| compound | case | theory | remark | standard Gibbs energy change at 25 °C [kJ/mol] |
|---|---|---|---|---|
| aqueous conversion of [Ge(C6H5O7)(OH)2(H2O)]⁻ (octahedral, singlet, ligand bound by 1 alcohol O and 2 carboxyl O, protonated at carboxyl O) to [Ge(C6H6O7)(OH)3]⁻ (trigonal bipyramidal, singlet, ligand bound by 1 alcohol O and 1 carboxyl O, protonated at carboxyl O ×2) | balanced by liquid water; ligand, in any protonation state: citrate | r²SCAN-D4/SMD//B3LYP-D4 with no outer waters | not checked against measurements | 7.9 |
| aqueous conversion of [CrO2F2] (tetrahedral, singlet) to [CrO2F2(H2O)] (square pyramidal, singlet) | balancing H2O in the liquid state | LC-ωPBE-D3(BJ)/SMD//B3LYP-D4 with no outer waters | not checked against measurements | 20.9 |